We ran r2SCAN on tetragonal Pt₇InAs₂ in I4/mmm, No. 139 and found that its nearest-neighbour Pt–As distance is 2.52 Å and its nearest-neighbour Pt–In distance is 2.81 Å.
We ran r2SCAN+rVV10 on orthorhombic C₁₀H₆O₄N₄ in Fmmm, No. 69 and found that its nearest-neighbour H–N distance is 1.05 Å, its nearest-neighbour C–H distance is 1.08 Å, its nearest-neighbour C–O distance is 1.25 Å and its nearest-neighbour spacing d(C–C) is 1.39 Å.
When monoclinic calcium dichromate (CaCr₂O₇) in P2₁, No. 4 is calculated with r2SCAN, the nearest-neighbour Cr–O distance is 1.57 Å and the nearest-neighbour Ca–O distance is 2.28 Å.
When Ir5Ge7 in I4mm is calculated with r2SCAN, the nearest-neighbour Ir–Ge distance is 2.39 Å.
We ran r2SCAN+rVV10 on Cs2Li2PuTe4 in C2/m and found that its nearest-neighbour Li–Te distance is 2.76 Å, its nearest-neighbour Pu–Te distance is 3.06 Å and its nearest-neighbour Cs–Te distance is 3.84 Å.
When cubic VCrCoSi in F4̄3m, No. 216 is calculated with r2SCAN, the nearest-neighbour Cr–Si distance is 2.44 Å, the nearest-neighbour V–Co distance is 2.44 Å and the nearest-neighbour V–Cr distance is 2.44 Å.
We ran r2SCAN on monoclinic Y₄V₂Zn₃C₃ in C2/c, No. 15 and found that its nearest-neighbour V–C distance is 1.97 Å, its nearest-neighbour spacing d(Zn–Zn) is 2.42 Å and its nearest-neighbour Y–C distance is 2.47 Å.
When rhombohedral ScMg₂Cu₉ in R3̄m, No. 166 is calculated with r2SCAN, the nearest-neighbour spacing d(Cu–Cu) is 2.43 Å, the nearest-neighbour Sc–Cu distance is 2.82 Å and the nearest-neighbour Mg–Cu distance is 2.84 Å.
We ran r2SCAN+U on rhombohedral Sc₂VMoO₆ in R3, No. 146 and found that its nearest-neighbour V–O distance is 2.01 Å, its nearest-neighbour Sc–O distance is 2.05 Å and its nearest-neighbour Mo–O distance is 2.11 Å.
When orthorhombic CaIn₂ in Imma, No. 74 is calculated with r2SCAN, the nearest-neighbour spacing d(In–In) is 2.88 Å and the nearest-neighbour Ca–In distance is 3.38 Å.
When tetragonal PtZnAl₄ in I4₁/amd, No. 141 is calculated with r2SCAN, the nearest-neighbour Pt–Al distance is 2.54 Å and the nearest-neighbour Zn–Al distance is 2.57 Å.
When PuMgNi2As2 in P-3m1 is calculated with r2SCAN, the nearest-neighbour Ni–As distance is 2.38 Å, the nearest-neighbour Mg–Ni distance is 2.67 Å and the nearest-neighbour Pu–As distance is 2.99 Å.
We ran r2SCAN+rVV10 on USn2Se4 in Pbam and found that its nearest-neighbour Sn–Se distance is 2.74 Å and its nearest-neighbour U–Se distance is 2.82 Å.
When tetragonal La₂TaRh₃As₄ in P4̄m2, No. 115 is calculated with r2SCAN, the nearest-neighbour Rh–As distance is 2.46 Å, the nearest-neighbour Ta–As distance is 2.60 Å and the nearest-neighbour La–As distance is 3.21 Å.
When orthorhombic CsNpWO₆ in Imma, No. 74 is calculated with r2SCAN, the nearest-neighbour W–O distance is 1.91 Å, the nearest-neighbour Np–O distance is 2.10 Å and the nearest-neighbour Cs–O distance is 3.38 Å.
When Li4AlRh3O8 in R-3m is calculated with r2SCAN, the nearest-neighbour Al–O distance is 1.93 Å, the nearest-neighbour Rh–O distance is 2.04 Å and the nearest-neighbour Li–O distance is 2.12 Å.
When triclinic Ca₅Cu₂Rh₂O₁₂ in P1, No. 1 is calculated with r2SCAN+U, the nearest-neighbour Rh–O distance is 1.87 Å, the nearest-neighbour Cu–O distance is 1.94 Å and the nearest-neighbour Ca–O distance is 2.29 Å.
We ran r2SCAN on hexagonal Hf₆CuP₂ in P6̄2m, No. 189 and found that its nearest-neighbour Hf–Cu distance is 2.57 Å and its nearest-neighbour Hf–P distance is 2.74 Å.
We ran r2SCAN on La2Ni2In in Cmmm and found that its nearest-neighbour spacing d(Ni–Ni) is 2.49 Å, its nearest-neighbour La–Ni distance is 2.95 Å and its nearest-neighbour Ni–In distance is 2.96 Å.
When monoclinic Li₂NiMnTi₂O₈ in C2/m, No. 12 is calculated with r2SCAN+U, the nearest-neighbour Li–O distance is 1.91 Å, the nearest-neighbour Mn–O distance is 1.91 Å, the nearest-neighbour Ti–O distance is 1.94 Å and the nearest-neighbour Ni–O distance is 2.06 Å.
We ran r2SCAN+U on rhombohedral LiMn₃CrO₈ in R3m, No. 160 and found that its nearest-neighbour Mn–O distance is 1.89 Å, its nearest-neighbour Li–O distance is 1.93 Å and its nearest-neighbour Cr–O distance is 1.97 Å.
When orthorhombic Sn₃As in Pmm2, No. 25 is calculated with r2SCAN+rVV10, the nearest-neighbour Sn–As distance is 2.72 Å and the nearest-neighbour spacing d(Sn–Sn) is 2.96 Å.
When monoclinic K₃BSe₃ in C2/c, No. 15 is calculated with r2SCAN+rVV10, the nearest-neighbour B–Se distance is 1.98 Å and the nearest-neighbour K–Se distance is 3.19 Å.
We ran r2SCAN on Ca2Rh3Zn in R-3m and found that its nearest-neighbour Rh–Zn distance is 2.60 Å and its nearest-neighbour Ca–Rh distance is 3.02 Å.